The reaction Si-N + H2S → Si-SH + H-N of one molecule with one Si-N bond in Si2N2O in non-crystalline form (at one 1.72 Å bond picked for a low transition state, with the attacked Si bonded to 1 O and 3 N, and the leaving N to 3 Si at angles of 87° and 122° to the bond, at the transition state) was studied in r2SCAN+rVV10 (remark: a learned potential made the glass; the attacked bond doesn't fully break), where its distance of the departing nitrogen atom from the attacked silicon atom equals 1.80 Å, its internuclear distance r between the attacked silicon and the sulfur of the attacking molecule equals 2.92 Å, its S(molecule)–H(transferred) distance equals 2.00 Å and its interatomic distance between the departing N and the migrating H equals 1.10 Å.